Within r²SCAN+rVV10, the reaction O-[C3H9Si]* + Hf(NMe2)4 → O-Hf(NMe2)3* + [C3H9Si]NMe2 (Hf(NMe2)4 = tetrakis(dimethylamido)hafnium) at a full inhibitor layer of (dimethylamino)trimethylsilane (bound by SiMe3(NMe2) + H* → SiC3H9* + C2H7N; 3.4 per nm²) on amorphous TiO$_{2}$ surface with an OH density of 4.1 nm⁻² (surface cell area 1.46 nm²) (remark: not checked against measurements; one patch of a glass that a learned potential made) is found to have a ΔE$_{rxn}$ (separated reactants → adsorbed products) of -0.37 eV and a ΔE, separated reactants → separated products of -0.50 eV. Within RPBE//rev-vdW-DF2, the reaction AlHF2* → AlHF* + F* on W(110) (remark: this method puts whole depositions too far uphill) is found to have a reaction energy for separately adsorbed reactants and products of 0.36 eV. Within RPBE//rev-vdW-DF2, the reaction SiI3N(C(CH3)(NCH3))(CH3)* → Me-amd* + SiI3* on Si-terminated NiSi2(111) (Me-amd: N,N'-dimethylacetamidinate) (remark: not checked against measurements; a lower, chelated state may have been missed) is found to have a reaction energy for separately adsorbed reactants and products of -1.58 eV. Within r²SCAN+rVV10//rev-vdW-DF2, the reaction acac* + N2H4* → Hacac* + NH2NH* on Mo(111) (Hacac: acetylacetone (enol), acac: acetylacetonate) (remark: not checked against measurements) is found to have a reaction energy for separately adsorbed reactants and products of -0.11 eV. Within rev-vdW-DF2, dissociation of adsorbed CH$_{2}$NH$_{2}$ into adsorbed CHNH$_{2}$ and an adsorbed H atom on Si-terminated MnP-type RhSi(011) (axes b < a < c) (remark: not checked against measurements) is found to have a reaction energy for separately adsorbed reactants and products of 0.43 eV. Within RPBE//r²SCAN+rVV10, the reaction Hhfac → hfac* + H* (by O-H scission; Hhfac = hexafluoroacetylacetone (enol)) on clean Cu(111) (surface cell area 0.88 nm²) (remark: not checked against measurements) is found to have a ΔE$_{rxn}$ (separated reactants → adsorbed products) of 0.81 eV. Within optB88-vdW//rev-vdW-DF2, the reaction HI* + O* → OH* + I* on Al/Ir-terminated IrAl(110) (remark: not checked against measurements) is found to have a reaction energy for separately adsorbed reactants and products of -1.31 eV. The reaction SiCl2(g) → SiCl2* (addition to dangling bonds; the Si atom bridges the two sites) at the two atoms of one dimer (bare Si and bare Si) on Si(001)-(2×1):H surface, apart from the reacting sites (2.36 nm² supercell) was studied in HSE06-D3(BJ)//r²SCAN+rVV10 (remark: not checked against measurements), where its reaction energy from separated reactants to product equals -2.86 eV. Within rev-vdW-DF2//r²SCAN+rVV10, the reaction [C2H5O]* + Ru(EtCp)2 → EtCp* + [C2H5O]Ru(EtCp) (Ru(EtCp)2 = bis(ethylcyclopentadienyl)ruthenium) at a full inhibitor layer of ethanol (bound by EtOH → C2H5O* + ½ H2; 5.7 per nm²) on clean Ru(0001) (surface cell area 1.57 nm²) (remark: not checked against measurements; the separated products may be too high) is found to have a ΔE, separated reactants → separated products of 2.59 eV. Within RPBE//rev-vdW-DF2, Rh(CF$_{3}$C(O)CC(CF$_{3}$)O)* → Rh* + CF$_{3}$C(O)CC(CF$_{3}$)O* on Rh(111) (remark: this method puts whole depositions too far uphill) is found to have a reaction energy for separately adsorbed reactants and products of 0.00 eV. Within r²SCAN+rVV10, the reaction N-H* + MoO2Cl2 → N-MoO2Cl* + HCl at a full inhibitor layer of butyltrihydroxysilane (bound by Si(nBu)(OH)3 + NH2* → SiC4H11O3* + NH3; 3.4 per nm²) on NH$_{2}$/NH-terminated amorphous Si$_{3}$N$_{4}$ (4.3 NH$_{2}$/nm², 4.3 NH/nm²) (surface cell area 1.16 nm²) (remark: not checked against measurements; its edge-sharing tetrahedra may be unusually reactive; one patch of a glass that a learned potential made; other bonds change too; the slab has a lower form) is found to have a ΔE$_{rxn}$ (separated reactants → adsorbed products) of 0.62 eV. Within HSE06-D3(BJ)//r²SCAN+rVV10, the reaction Hf(NEtMe)4 → HfC12H32N4(H)* (in which the surface's O-H bond parts, with what it took from the surface in brackets; Hf(NEtMe)4 = tetrakis(ethylmethylamido)hafnium) at a full inhibitor layer of butanethiol (bound by BuSH + OH* → C4H9S* + H2O; 3.3 per nm²) on amorphous HfO2 with 6.7 OH per nm² (1.19 nm² cell) (remark: not checked against measurements; one patch of a glass that a learned potential made) is found to have a ΔE$_{rxn}$ (separated reactants → adsorbed products) of -1.41 eV. The reaction OH* + pyrrole → NC4H4* + H2O on methylated amorphous SiO$_{2}$ with 2.8 Si-CH$_{3}$/nm² and 1.4 OH/nm² (model of SiOCH) (surface cell area 1.45 nm²) was studied in HSE06-D3(BJ)//r²SCAN+rVV10 (remark: not checked against measurements; one patch of a glass that a learned potential made; the slab may have a lower form), where its ΔE$_{rxn}$ (separated reactants → adsorbed products) equals -0.04 eV, its ΔE, separated reactants → separated products equals 0.30 eV and its energy of desorption of the volatile product equals 0.34 eV. Within rev-vdW-DF2, the decomposition of surface-bound COH to surface-bound CO and hydrogen adatom on Ni(111) (remark: not checked against measurements) is found to have a reaction energy for separately adsorbed reactants and products of -1.00 eV. The reaction O-H* + Hf(OiPr)4 → O-Hf(OiPr)3* + iPrOH (Hf(OiPr)4 = tetraisopropoxohafnium) on amorphous MoO$_{3}$ surface bearing 4.1 OH groups per square nanometer, a model of the native oxide on Mo metal (surface cell area 1.46 nm²) was studied in r²SCAN+rVV10 (remark: not checked against measurements; one patch of a glass that a learned potential made), where its ΔE$_{rxn}$ (separated reactants → adsorbed products) equals -1.94 eV, its ΔE, separated reactants → separated products equals -0.98 eV and its energy of desorption of the volatile product equals 0.96 eV. Within r²SCAN+rVV10//rev-vdW-DF2, the reaction of surface-bound Mo(NH)I with one hydrogen adatom that leaves Mo(NH) and HI adsorbed on the Mo/N-terminated (001) face of beta-phase Mo$_{2}$N (remark: this method puts whole depositions too far uphill; the program warned about an electronic state) is found to have a reaction energy for separately adsorbed reactants and products of 2.86 eV. The reaction RuO4 → RuO3* + O* at a full inhibitor layer of butylamine (bound by BuNH2 → C4H10N* + ½ H2; 5.6 per nm²) on bare TiN(100) (1.78 nm² cell) was studied in optB88-vdW//r²SCAN+rVV10 (remark: not checked against measurements; other bonds change too; the inhibitors move aside, over an unknown barrier), where its ΔE$_{rxn}$ (separated reactants → adsorbed products) equals -4.81 eV. Within optB88-vdW//rev-vdW-DF2, the reaction Ti(N(CH3)2)* → Ti(CH3NCH2)* + H* on Si-terminated TiSi(210) (axes b < c < a) (remark: this method puts whole depositions too far uphill) is found to have a reaction energy for separately adsorbed reactants and products of 0.29 eV. Within RPBE//rev-vdW-DF2, dissociation of adsorbed SiClI into adsorbed SiCl and an adsorbed I atom on Ni-terminated δ-Ni$_{2}$Si(100) (axes b < a < c) (remark: not checked against measurements; an adsorbate has partly split) is found to have a reaction energy for separately adsorbed reactants and products of -0.45 eV. COOH* → CO$_{2}$* + H* on Al/Co-terminated CoAl(110) was studied in r²SCAN+rVV10//rev-vdW-DF2 (remark: not checked against measurements; the slab's lower magnetic state isn't used), where its reaction energy for separately adsorbed reactants and products equals -0.42 eV. Within RPBE//rev-vdW-DF2, the Rh(C₂H₅)Cl₂* fragmentation step giving RhCl₂* + C₂H₅* on a RhAl(110) slab with an Al/Rh mixed termination (remark: this method puts whole depositions too far uphill) is found to have a reaction energy for separately adsorbed reactants and products of -0.03 eV. Within optB88-vdW//rev-vdW-DF2, the elementary step SiClI$_{2}$* → SiClI* + I* on the Si-terminated (011) surface of IrSi (axes b < a < c) (remark: not checked against measurements) is found to have a reaction energy for separately adsorbed reactants and products of -0.70 eV. the elementary step Al(CH$_{3}$)$_{2}$Cl$_{2}$* → Al(CH$_{3}$)Cl$_{2}$* + CH$_{3}$* on Al-terminated γ-phase TiAl(110) was studied in RPBE//rev-vdW-DF2 (remark: this method puts whole depositions too far uphill), where its reaction energy for separately adsorbed reactants and products equals -0.09 eV. Within RPBE//rev-vdW-DF2, the reaction CH3N(CH3)CH2CN(CH3)CH3* → CH3N(CH2)CH2CN(CH3)CH3* + H* on Co(0001) (remark: not checked against measurements) is found to have a reaction energy for separately adsorbed reactants and products of 0.22 eV.